Calculated properties

Formula, Space group, Theory, K0 [GPa]
Ba₃O₉PbTa₂, P3̄m1, r²SCAN, 105
Fe₃Ir₁₃, Amm2, r²SCAN, 320
Ca₃GaPt₂, Fd3̄m, PBEsol, 68
rock-salt CV, -, r²SCAN, 323
CeMoN₂, Pnma, r²SCAN, 232
PuIn5, Cmmm, r²SCAN, 51
Y5Se6, C2/m, r²SCAN, 66
La₂MgO₆Ti, P2₁/c, r²SCAN, 158
NbO₅V, Pnma, r²SCAN, 115
AgAl₄Cu₁₅, P4/mmm, r²SCAN, 150
CrLi₂₄Nb₇O₂₈, P1, r²SCAN, 104
Li₂Mg₃Si₂, R3m, r²SCAN, 52